Simulation summary

When P at the O position (site 2 of 3) in clinopyroxene GeMgO$_3$ (1 out of 24) is calculated with DFT (PBEsol), the energy of substitution is 6.42 eV.
We ran hybrid DFT (HSE06) on Ga substituting for Cu in L12 AuCu3 (Pm-3m) (1 in 24) and found that its energy of substitution is -0.32 eV.
When Ca substituting for K in K2NaRhH6 (P-3m1) (1 in 12) is calculated with MACE-MPA-0 (machine-learned potential), the energy of substitution is -0.97 eV.
When Pb at the Sb position (site 2 of 3) in Ba$_2$Pd$_3$Sb$_4$Y (C222) (1 out of 12) is calculated with r2SCAN+SOC (remark: doubtful: it includes the strain energy of another functional's geometry), the energy of substitution is 0.51 eV.
When Zn at the In position (next to 2 As and 2 P) in AsGa$_2$In$_3$P$_4$ (I$\bar{4}$m2) (1 out of 9) is calculated with DFT (PBEsol) (remark: doubtful: it relaxed to a cell whose proportions differ from the given one's by over 8%), the energy of substitution is 0.39 eV.
We ran DFT (PBEsol) on Fe at the Ti position (15-fold site) in D88 Si$_3$Ti$_5$ (1 out of 20) and found that its energy of substitution is 1.53 eV.
When Co at the Te position (site 3 of 3) in monoclinic As$_2$Te$_3$ (1 out of 18) is calculated with rVV10 (remark: doubtful), the energy of substitution is 1.46 eV.
When Ru at the Ir position in CrIr$_3$ (Pm$\bar{3}$m) (1 out of 24) is calculated with DFT (PBEsol) (remark: doubtful), the energy of substitution is 0.33 eV.
We ran PET-OMat-S (machine-learned potential) on P at the C position (next to 3 Nb and 3 W) in C$_4$Nb$_3$Ta$_3$W$_2$ (P3m1) (1 out of 16) and found that its energy of substitution is 1.55 eV.
We ran DFT (r2SCAN) on N substituting for O (site 2 of 2) in LaScBi2O6 (R3) (1 in 24) (remark: doubtful: the cell isn't fully relaxed) and found that its energy of substitution is 4.53 eV.
When Ag at the Pd position in Ge$_2$MgPdSr (I$\bar{4}$m2) (1 out of 5) is calculated with hybrid DFT (HSE06), the energy of substitution is 0.86 eV.
When As at the Ge position (4-fold site) in Ge$_2$Pt$_2$Y (Cmme) (1 out of 12) is calculated with DFT (r2SCAN), the energy of substitution is 0.27 eV.
When Fe at the Pt position in Al$_2$CuPt$_2$ (P4/mbm) (1 out of 12) is calculated with MACE-MPA-0 (machine-learned potential), the energy of substitution is 1.67 eV.
When Hf at the Ca position in Ca$_2$Cu$_4$Ge$_4$Y (C2/m) (1 out of 6) is calculated with WC (remark: doubtful: it includes the strain energy of another functional's geometry), the energy of substitution is -0.34 eV.
We ran SevenNet-0 (machine-learned potential) on Co at the Mn position in Al$_2$FeMnRh$_4$ (P4/mmm) (1 out of 4) and found that its energy of substitution is 0.55 eV.
When Mn at the Zr position (next to 2 Nb and 6 Rh) in NbRh$_5$Zr$_6$ (C2/m) (1 out of 12) is calculated with DFT (r2SCAN), the energy of substitution is 0.58 eV.
When As at the C position (site 2 of 3) in C$_5$GeSi$_5$Sn (P3) (1 out of 30) is calculated with MACE-MPA-0 (machine-learned potential), the energy of substitution is 0.71 eV.
We ran DFT (PBEsol) on Bi substituting for S (site 5 of 6) in HgZn5S6 (P3m1) (1 in 24) and found that its energy of substitution is 3.42 eV.
When Na at the Li position (9-fold site) in LiP (P2$_1$/c) (1 out of 32) is calculated with DFT (PBEsol), the energy of substitution is 0.64 eV.
When Mn at the Rh position in IrLa$_2$O$_2$P$_2$Rh (P$\bar{4}$m2) (1 out of 4) is calculated with hybrid DFT (HSE06) (remark: doubtful), the energy of substitution is 1.20 eV.
When Cu at the Sn position in rutile O$_2$Sn (P4$_2$/mnm) (1 out of 8) is calculated with DFT (PBEsol), the energy of substitution is 5.89 eV.
We ran r2SCAN+SOC on P at the S position in S$_2$Se$_5$Y$_5$ (C2/m) (1 out of 6) (remark: doubtful: it includes the strain energy of another functional's geometry) and found that its energy of substitution is 1.58 eV.
We ran r2SCAN+SOC on Zr substituting for Hf in HfAsP (P4/nmm) (1 in 8) (remark: doubtful: it includes the strain energy of another functional's geometry) and found that its energy of substitution is -0.32 eV.
We ran hybrid DFT (HSE06) on Sb substituting for Ti in Ruddlesden–Popper Sr3Ti2O7 (I4/mmm) (1 in 8) (remark: doubtful: it includes the strain energy of another functional's geometry) and found that its energy of substitution is 6.96 eV.
When In at the Pd position in PdSe$_2$ (Pa$\bar{3}$) (1 out of 8) is calculated with PET-OMAD-S (machine-learned potential), the energy of substitution is 0.37 eV.
When Pb substituting for Bi in BiCrS3 (P-1) (1 in 6) is calculated with rVV10, the energy of substitution is -0.13 eV.
When Pd at the Rh position in RhSn$_2$ (I4/mcm) (1 out of 8) is calculated with DFT (r2SCAN), the energy of substitution is 0.22 eV.
When Ca at the Cu position in Al$_3$Cu$_2$ (P$\bar{3}$m1) (1 out of 12) is calculated with BEEF-vdW (remark: doubtful: it includes the strain energy of another functional's geometry), the energy of substitution is 0.85 eV.
We ran AM05 on Si at the P position in InNaP (C2/m) (1 out of 12) (remark: doubtful: it includes the strain energy of another functional's geometry) and found that its energy of substitution is 1.44 eV.
When Ta at the Ti position in Mg$_2$O$_6$TiZr (P4mm) (1 out of 4) is calculated with DFT (LDA) (remark: doubtful: it includes the strain energy of another functional's geometry), the energy of substitution is 1.56 eV.
We ran hybrid DFT (HSE06) on Nb at the Zr position in N$_2$Sc$_3$Sn$_2$Zr (P3m1) (1 out of 4) and found that its energy of substitution is 1.06 eV.
When Sn at the Sb position (5-fold site) in BiRh$_4$Sb$_3$Sr$_2$ (C222) (1 out of 9) is calculated with DFT (r2SCAN), the energy of substitution is 0.32 eV.